With HSE06, we obtain for MgCu2GeSeTe3 [Cm, #8] a calculated Eg of 1.00 eV.

Calculations on Sn [Cmcm, #63] with HSE06 yield a calculated Eg of 0.35 eV. As measured, Sn (α, Fd-3m) has a band gap of 0.0 eV (300 K).

Calculations on BaAg2GeS2Te2 [C2, #5] with r2SCAN yield a heat of formation of -0.76 eV atom⁻¹.

With r2SCAN+D3(BJ), we obtain for LaFCl2 [R3m, #160] an ω_max(Γ) of the simulation cell of 370.2 cm-1.

Calculations on Sr2IrH5 [I4mm, #107] with evGW@r2SCAN yield a calculated Eg of 1.81 eV.

With HSE12, we obtain for Sr2PtI [P2_1/m, #11] a volume per atom of 33.3 A^3/atom.

With PBEsol, we obtain for YCd2AsO6 [R3] a low-frequency dielectric constant of 20.5.

Calculations on InBiO4 [Cmmm] with PBEsol yield a bulk modulus of 148 GPa.

Calculations on Ni2CuZn [C2/m, #12] with HSE06 (remark: doubtful) yield a volume per atom of 12.1 A^3/atom.

Calculations on half-Heusler TiIrAs [F-43m] (+1% biaxial strain in the (001) plane, other dimensions held) with mBJ yield a calculated Eg of 1.12 eV.

With PET-OMAD-S (machine-learned potential), we obtain for Zr4C3P [Pm-3m, #221] a shear modulus (VRH average) of 121.3 GPa, a VRH Young's modulus of 304.5 GPa, an ω_max(Γ) of the simulation cell of 519.2 cm-1, an enthalpy of mixing ΔH_mix from the Fm-3m end members ZrC and ZrP of 173.8 meV/atom, a νH of 0.255 and a longitudinal acoustic velocity (polycrystalline average) of 7.609 km s⁻¹.

With PBEsol, we obtain for PtNiGe2Si2 [R-3m, #166] a min. optical phonon freq. at Γ (imag. as negative) of 57.81 cm-1.

With HISS, we obtain for Sb4Se4TeS [P2/m] a calculated lowest direct bandgap of 0.559 eV.

With HSE06, we obtain for Sb2CrO2Te3 [I4/mmm, #139] a heat of formation of -0.44 eV atom⁻¹.

With r2SCAN, we obtain for ordered In0.625Al0.375P [Cm, #8] (lattice parameters set to In5Al3As8 values) a min. optical phonon freq. at Γ (imag. as negative) of 53.10 cm-1.

Calculations on ordered Mg0.4Cd0.2Zn0.4Se [R3m, #160] with r2SCAN (remark: without LO-TO splitting) yield a highest Γ-point phonon frequency of 323 cm-1.